Calculated properties

LiZrNiGa (space group F-43m), at 300 K by r2SCAN meta-GGA => cubic forces at classical thermal displacements percent of harmonic 12, four phonon percent of heat carrying phonons scattering 17, tunnelling percent of conductivity 1
ZnAlON (space group Pca21), at 600 K by r2SCAN meta-GGA => cubic forces at classical thermal displacements percent of harmonic 21, four phonon percent of heat carrying phonons scattering 10, tunnelling percent of conductivity 3
germanium monosulfide (space group P21/m), at 600 K by r²SCAN+rVV10 => cubic forces at classical thermal displacements percent of harmonic 27, four phonon percent of heat carrying phonons scattering 13, tunnelling percent of conductivity 8
GeSi (space group Pmma), at 600 K by r2SCAN meta-GGA => cubic forces at classical thermal displacements percent of harmonic 20, four phonon percent of heat carrying phonons scattering 13, tunnelling percent of conductivity 0.00
alpha-praseodymium metaborate, at 300 K by r2SCAN meta-GGA => cubic forces at classical thermal displacements percent of harmonic 12, four phonon percent of heat carrying phonons scattering 10, tunnelling percent of conductivity 7
Ba2ScAsO6 (space group Fm-3m), at 300 K by r2SCAN meta-GGA => cubic forces at classical thermal displacements percent of harmonic 13, four phonon percent of heat carrying phonons scattering 4, tunnelling percent of conductivity 3
GeVO4 (space group Cmmm), at 600 K by r²SCAN+U => cubic forces at classical thermal displacements percent of harmonic 17, four phonon percent of heat carrying phonons scattering 8, tunnelling percent of conductivity 5
ZnSiAsP (space group I212121), at 300 K by r2SCAN meta-GGA => cubic forces at classical thermal displacements percent of harmonic 16, four phonon percent of heat carrying phonons scattering 6, tunnelling percent of conductivity 0.00
SrGaSbO (space group P63mc), at 600 K by r2SCAN meta-GGA => cubic forces at classical thermal displacements percent of harmonic 29, four phonon percent of heat carrying phonons scattering 15, tunnelling percent of conductivity 3
ScGaO3 (space group C2/c), at 300 K by r2SCAN meta-GGA => cubic forces at classical thermal displacements percent of harmonic 15, four phonon percent of heat carrying phonons scattering 3, tunnelling percent of conductivity 3
dysprosium orthoferrite (space group Pnma), at 600 K by r²SCAN+U => cubic forces at classical thermal displacements percent of harmonic 20, four phonon percent of heat carrying phonons scattering 15, tunnelling percent of conductivity 23
wurtz-stannite Cu2MgSiSe4, at 300 K by r2SCAN meta-GGA => cubic forces at classical thermal displacements percent of harmonic 22, four phonon percent of heat carrying phonons scattering 14, tunnelling percent of conductivity 4